formula	system	functional	remark	result
polar orthorhombic (Pca21) Hf0.5Zr0.5O2	(001) film at -1% biaxial strain, one quasi-random Hf16Zr16O64 cell, lowest unconstrained path found for polarization reversal in 32 formula units	DFT-LDA	not checked against measurements	switching barrier 33.4 meV per formula unit
polar orthorhombic (Pca21) ZrO2 with Lu on 3.12% of the cation sites and Ta on 3.12% of the cation sites	zero stress, single Zr30LuTaO64 SQS, homogeneous polarization switching via Pbcm, O ions crossing the cation planes	HSE06 on r2SCAN+rVV10 geometries	not checked against measurements	switching barrier 165.1 meV per formula unit
polar orthorhombic Pca21 phase of ZrO2 in which lanthanum replaces 6.25% of the cations, filling consecutive cation planes normal to c one at a time, and 1.56% of the oxygen atoms are removed for charge balance	stress-free conditions, Zr30La2O63 computational cell, concerted polarization reversal of the whole cell via the tetragonal state	GGA-PBEsol	not checked against measurements	switching barrier 41.4 meV per formula unit; energy of the reversed state relative to the start, with the dopants left in place 33.7 meV per formula unit; spontaneous polarization (half the charge switched along c) 51.2 μC/cm²
Pca2₁ Hf0.5Zr0.5O2 with 6.25% Sc on cation sites, compensated by vacancies on 1.56% of O sites	(111) epitaxial film, biaxial strain of -1%, alloy modelled by one Hf15Zr15Sc2O63 SQS, spatially uniform switching by oxygen transit through the metal planes, via Pbcm	DFT-LDA	not checked against measurements	switching barrier 143.7 meV per formula unit; energy of the reversed state relative to the start, with the dopants left in place 5.6 meV per formula unit; spontaneous polarization (half the charge switched along c) 65.9 μC/cm²
polar orthorhombic (Pca21) ZrO2 with Ti on 12.5% of the cation sites	stress-free, one quasi-random Zr28Ti4O64 cell, uniform polarization reversal with oxygen crossing the cation planes, through Pbcm	HSE06 on r2SCAN+rVV10 geometries	not checked against measurements	switching barrier 133.3 meV per formula unit
Pca2₁ ZrO2 with 3.12% Ba on cation sites, compensated by vacancies on 1.56% of O sites	0% biaxially strained (001) film, disorder represented by a single Zr31BaO63 SQS, concerted polarization flip, polar and spacer layers exchanging roles	DFT-LDA	not checked against measurements	switching barrier 53.2 meV per formula unit; energy of the reversed state relative to the start, with the dopants left in place 29.8 meV per formula unit; spontaneous polarization (half the charge switched along c) 51.5 μC/cm²
HfO2 (Pca2₁) doped with Ce at 6.25% of the cation sublattice	zero pressure, single Hf30Ce2O64 SQS realization, uniform (no nucleation or domain walls) switching through the tetragonal phase	DFT-LDA	not checked against measurements	switching barrier 63.3 meV per formula unit; energy of the reversed state relative to the start, with the dopants left in place 3.1 meV per formula unit; spontaneous polarization (half the charge switched along c) 54.1 μC/cm²
orthorhombic Pca2₁ HfO2	film orientation (001), +1% biaxial strain, lowest unconstrained path located for switching 32 formula units	HSE06 on r2SCAN+rVV10 geometries	not checked against measurements	switching barrier 43.4 meV per formula unit
wurtzite AlN with La on 16.7% of the cation sites	(0001) film at +2% biaxial strain, one quasi-random Al40La8N48 cell, uniform polarization reversal through the layered hexagonal structure	r²SCAN	not checked against measurements	switching barrier 348.2 meV per formula unit; energy of the reversed state relative to the start, with the dopants left in place 9.5 meV per formula unit; spontaneous polarization (half the charge switched along c) 113.7 μC/cm²
B-doped wurtzite AlN with B on 4.17% of cation sites	-2% biaxially strained (0001) film, disorder represented by a single Al46B2N48 SQS, concerted polarization flip through the flat-layered hexagonal structure	r²SCAN	not checked against measurements	switching barrier 573.7 meV per formula unit; energy of the reversed state relative to the start, with the dopants left in place 0.0 meV per formula unit
polar orthorhombic (Pca21) ZrO2 with Ca on 3.12% of the cation sites and compensating vacancies on 1.56% of the O sites	(111) film at 0% biaxial strain, one quasi-random Zr31CaO63 cell, uniform polarization reversal through the tetragonal structure	r2SCAN+rVV10	not checked against measurements	switching barrier 32.5 meV per formula unit; energy of the reversed state relative to the start, with the dopants left in place 14.3 meV per formula unit; spontaneous polarization (half the charge switched along c) 48.5 μC/cm²; spontaneous polarization (normal to the film) 28.3 μC/cm²
HfO2 (Pca2₁) doped with Sn at 3.12% of the cation sublattice	stress-free, single Hf31SnO64 special quasirandom structure, lowest-barrier path found without constraints for polarization reversal in 32 formula units	HSE06 on r2SCAN+rVV10 geometries	not checked against measurements	switching barrier 71.2 meV per formula unit
Y-doped wurtzite Al0.67Sc0.33N with Y on 2.08% of cation sites	zero stress, one Al31Sc16YN48 SQS supercell, coherent switching path through the planar layered-hexagonal structure	HSE06 on r2SCAN+rVV10 geometries	not checked against measurements	switching barrier 83.3 meV per formula unit
Pca2₁ Hf0.5Zr0.5O2 with 6.25% Dy on cation sites, compensated by vacancies on 1.56% of O sites	zero stress, single Hf15Zr15Dy2O63 SQS, homogeneous polarization switching via Pbcm, O ions crossing the cation planes	HSE06 on r2SCAN+rVV10 geometries	not checked against measurements	switching barrier 174.6 meV per formula unit
polar orthorhombic (Pca21) ZrO2 with Y on 6.25% of the cation sites and compensating vacancies on 1.56% of the O sites	(111) film at 0% biaxial strain, one quasi-random Zr30Y2O63 cell, uniform polarization reversal with the polar and spacer layers swapping roles	HSE06 on r2SCAN+rVV10 geometries	not checked against measurements	switching barrier 31.8 meV per formula unit
Pca2₁ HfO2 with 3.12% Ba on cation sites, compensated by vacancies on 1.56% of O sites	stress-free, single Hf31BaO63 special quasirandom structure, lowest-barrier path found without constraints for polarization reversal in 32 formula units	GGA-PBEsol	not checked against measurements	switching barrier 54.2 meV per formula unit
polar orthorhombic (Pca21) Hf0.5Zr0.5O2 with Gd on 3.12% of the cation sites and Ta on 3.12% of the cation sites	zero pressure, single Hf15Zr15GdTaO64 SQS realization, uniform (no nucleation or domain walls) switching through the tetragonal phase	GGA-PBEsol	not checked against measurements	switching barrier 54.0 meV per formula unit; energy of the reversed state relative to the start, with the dopants left in place -1.4 meV per formula unit; spontaneous polarization (half the charge switched along c) 54.0 μC/cm²
Pca2₁ HfO2 with 3.12% Ca on cation sites, compensated by vacancies on 1.56% of O sites	-3% biaxially strained (111) film, disorder represented by a single Hf31CaO63 SQS, concerted polarization flip, polar and spacer layers exchanging roles	HSE06 on r2SCAN+rVV10 geometries	not checked against measurements	switching barrier 32.5 meV per formula unit
ZrO2 (Pca2₁) doped with Ti at 6.25% of the cation sublattice	+2% biaxially strained (001) film, disorder represented by a single Zr30Ti2O64 SQS, concerted polarization flip, polar and spacer layers exchanging roles	r2SCAN+rVV10	not checked against measurements; the path passes a structure below both polar states; probably an upper bound	switching barrier 6.7 meV per formula unit
polar orthorhombic (Pca21) Hf0.5Zr0.5O2 with Ce on 6.25% of the cation sites	(111) film at -1% biaxial strain, one quasi-random Hf15Zr15Ce2O64 cell, lowest unconstrained path found for polarization reversal in 32 formula units	GGA-PBEsol	not checked against measurements	switching barrier 37.8 meV per formula unit
wurtzite GaN with Zn on 25% of the cation sites and Si on 25% of the cation sites	stress-free, one quasi-random Ga24Zn12Si12N48 cell, lowest unconstrained path found for polarization reversal in 48 formula units	r²SCAN	not checked against measurements	switching barrier 106.4 meV per formula unit
Pca2₁ Hf0.5Zr0.5O2 with 3.12% Zn on cation sites, compensated by vacancies on 1.56% of O sites	zero pressure, single Zr16Hf15ZnO63 SQS realization, uniform (no nucleation or domain walls) switching through the tetragonal phase	HSE06 on r2SCAN+rVV10 geometries	not checked against measurements	switching barrier 44.0 meV per formula unit
Mg-doped wurtzite ZnO with Mg on 33.3% of cation sites	(0001) film, biaxial strain ε = -2%, one Zn32Mg16O48 quasirandom cell, lowest-lying unconstrained +P to −P path found, 48 f.u.	r2SCAN+rVV10	not checked against measurements	switching barrier 68.3 meV per formula unit
Pca2₁ Hf0.5Zr0.5O2 with 6.25% Cd on cation sites, compensated by vacancies on 3.12% of O sites	zero stress, single Hf15Zr15Cd2O62 SQS, homogeneous polarization switching via Pbcm, O ions crossing the cation planes	HSE06 on r2SCAN+rVV10 geometries	not checked against measurements	switching barrier 167.8 meV per formula unit
polar orthorhombic (space group No. 29) ZrO2 with Si on 6.25% of cation sites and uncompensated V_O on 3.12% of the O sublattice	zero stress, single Zr30Si2O62 SQS, homogeneous polarization switching via Pbcm, O ions crossing the cation planes	DFT-LDA	not checked against measurements	switching barrier 173.6 meV per formula unit; energy of the reversed state relative to the start, with the dopants left in place 43.5 meV per formula unit; spontaneous polarization (half the charge switched along c) 74.4 μC/cm²
Ge-doped wurtzite Al0.75Sc0.25N with Ge on 12.5% of cation sites and charge-compensating vacancies on 4.17% of cation sites	stress-free, single Al28Sc12Ge6N48 special quasirandom structure, lowest-barrier path found without constraints for polarization reversal in 48 formula units	DFT-LDA	not checked against measurements	switching barrier 59.9 meV per formula unit
polar orthorhombic (Pca21) Hf0.5Zr0.5O2 with La on 6.25% of the cation sites and Ta on 6.25% of the cation sites	zero stress, single Hf14Zr14La2Ta2O64 SQS, homogeneous polarization switching via Pbcm, O ions crossing the cation planes	DFT-LDA	not checked against measurements	switching barrier 133.9 meV per formula unit; energy of the reversed state relative to the start, with the dopants left in place 0.4 meV per formula unit; spontaneous polarization (half the charge switched along c) 67.5 μC/cm²
Pca2₁ Hf0.5Zr0.5O2 with 3.12% Co on cation sites, compensated by vacancies on 1.56% of O sites	zero stress, single Zr16Hf15CoO63 SQS, homogeneous polarization switching via Pbcm, O ions crossing the cation planes	GGA-PBEsol	not checked against measurements	switching barrier 143.3 meV per formula unit; energy of the reversed state relative to the start, with the dopants left in place 0.4 meV per formula unit; spontaneous polarization (half the charge switched along c) 66.3 μC/cm²
Pca2_1 Hf0.5Zr0.5O2:(Gd,Sc) with 6.25% Gd and 6.25% Sc on the cation sublattice and 3.12% charge-compensating V_O on the O sublattice	stress-free, single Hf14Zr14Gd2Sc2O62 special quasirandom structure, lowest-barrier path found without constraints for polarization reversal in 32 formula units	HSE06 on r2SCAN+rVV10 geometries	not checked against measurements; the polar phase is strongly distorted	switching barrier 32.9 meV per formula unit
Pca2₁ HfO2 with 3.12% Sr on cation sites, compensated by vacancies on 1.56% of O sites	(111) film, biaxial strain ε = +2%, one Hf31SrO63 quasirandom cell, lowest-lying unconstrained +P to −P path found, 32 f.u.	r2SCAN+rVV10	not checked against measurements; the path passes a structure below both polar states	switching barrier 34.3 meV per formula unit
Ga-doped wurtzite Al0.75Sc0.25N with Ga on 16.7% of cation sites	+2% biaxially strained (0001) film, disorder represented by a single Al28Sc12Ga8N48 SQS, concerted polarization flip through the flat-layered hexagonal structure	r²SCAN	not checked against measurements	switching barrier 215.9 meV per formula unit; energy of the reversed state relative to the start, with the dopants left in place 4.5 meV per formula unit
polar orthorhombic (Pca21) ZrO2	(111) film at +2% biaxial strain, uniform polarization reversal with oxygen crossing the cation planes, through Pbcm	DFT-LDA	not checked against measurements	switching barrier 153.9 meV per formula unit; spontaneous polarization (half the charge switched along c) 69.4 μC/cm²